DFT results

Task: estimate the rev-vdW-DF2 result for orthorhombic SbAs3 (space group Fdd2) (remark: doubtful: the cell and its end members may not have kept one structure).
Answer: energy of mixing from Sb and As in the Imma structure 8.242 meV/atom